DFT (r2SCAN) gives the recoil ejection of HfF from the surface of F-modified a-HfO2 (O → 2 F, 0.8 per nm²), initially bare (kick along the outward normal to the group HfF as a whole with ligands that it shared with its neighbours, which has 5 Hf-O and 1 F-Hf bonds to the surface and whose Hf lies 1.08 Å below the highest atom, 1.19 nm² cell at 0 K) (remark: a learned potential made the glass) a mean Bader charge ⟨q_O⟩ of its bonding partners before the recoil of -1.27 e.